amorphous hafnium silicon lanthanum oxynitride (Si/(Hf+Si+La) = 0.35, La/(Hf+Si+La) = 0.11, N/(N+O) = 0.5)
functional: r²SCAN+rVV10
remark: a learned potential made the glass
mass density (ρ): 7.389 g/cm³
elastic modulus (E): 150 GPa
average number of nearest neighbors per cation: 5.41
average bond length d_avg: 2.094 Å
energy of formation ΔE_f: -2.47 eV atom⁻¹

amorphous Zn47Sn33Zr20 oxide
functional: DFT (r2SCAN)
remark: a learned potential made the glass
ε(0): 16.1